{"compound": "the gas-phase dissociative ionization e⁻ + TeH(tBu) → Te(tBu) + H⁺ + 2 e⁻", "method": "PBE0-D3(BJ)//ωB97X-D3(BJ)", "remark": "not checked against measurements", "thermochemical threshold energy at 0 K [eV]": 16.30}
{"compound": "gas-phase dissociative ionization e⁻ + InMe2(OiPr) → InMe2 + OiPr⁺ (rearranged) + 2 e⁻", "method": "B2GP-PLYP-D3(BJ)//ωB97X-D3(BJ)", "remark": "not checked against measurements", "thermochemical threshold energy at 0 K [eV]": 9.11}
{"compound": "dissociative (e,2e) reaction of gas-phase SiHClBr leading to neutral SiHBr and the Cl⁺ ion", "method": "B2GP-PLYP-D3(BJ)//ωB97X-D3(BJ)", "remark": "not checked against measurements", "thermochemical threshold energy at 0 K [eV]": 16.23}
{"compound": "Cl⁻ formation from gaseous MoOCl by electron-induced ion-pair dissociation, leaving MoO⁺", "method": "B2GP-PLYP-D3(BJ)//ωB97X-D3(BJ)", "remark": "not checked against measurements; a ground state's spin is unsure", "thermochemical threshold energy at 0 K [eV]": 8.67}
{"compound": "RuCl2⁺ + NH2 + 2e⁻ channel in electron ionization of gas-phase RuCl2(NH2)", "method": "PBE0-D3(BJ)//ωB97X-D3(BJ)", "remark": "not checked against measurements", "thermochemical threshold energy at 0 K [eV]": 11.83}
{"compound": "the gas-phase dissociative ionization e⁻ + Mo(iPrCp)2H → Mo(iPrCp)2 + H⁺ + 2 e⁻", "method": "ωB97M-V//ωB97X-D3(BJ)", "remark": "not checked against measurements", "thermochemical threshold energy at 0 K [eV]": 16.08}
{"compound": "dissociative attachment (e + WO → W⁻ + O, gas phase)", "method": "CCSD(T)//ωB97X-D3(BJ)", "remark": "not checked against measurements; some of this molecule's thresholds have a large triples correction; includes a large, rough spin-orbit shift; a ground state's spin is unsure", "thermochemical threshold energy at 0 K [eV]": 6.31}
{"compound": "gas-phase dissociative electron attachment e⁻ + Rh(allyl)(CO)3 → Rh(CO)3 + allyl⁻", "method": "B2GP-PLYP-D3(BJ)//ωB97X-D3(BJ)", "remark": "not checked against measurements", "thermochemical threshold energy at 0 K [eV]": 2.18}
{"compound": "gas-phase ion-pair formation e⁻ + WF5(OiPr) → WF5⁻ + OiPr⁺ (rearranged) + e⁻", "method": "B2GP-PLYP-D3(BJ)//ωB97X-D3(BJ)", "remark": "not checked against measurements", "thermochemical threshold energy at 0 K [eV]": 7.57}
{"compound": "gas-phase ion-pair formation e⁻ + SnMe(OH) → Sn(OH)⁺ + CH3⁻ + e⁻", "method": "B2GP-PLYP-D3(BJ)//ωB97X-D3(BJ)", "remark": "not checked against measurements", "thermochemical threshold energy at 0 K [eV]": 9.13}
{"compound": "gas-phase dissociative electron attachment e⁻ + GaH3(NCMe) → GaH2(NCMe) + H⁻", "system": "NCMe: acetonitrile", "method": "PBE0-D3(BJ)//ωB97X-D3(BJ)", "remark": "not checked against measurements", "thermochemical threshold energy at 0 K [eV]": 2.75}
{"compound": "the gas-phase dissociative ionization e⁻ + LaO → La + O⁺ + 2 e⁻", "method": "r2SCAN-D4//ωB97X-D3(BJ)", "remark": "not checked against measurements; includes a large, rough spin-orbit shift; an atom's spin-orbit lowering may be too small", "thermochemical threshold energy at 0 K [eV]": 21.46}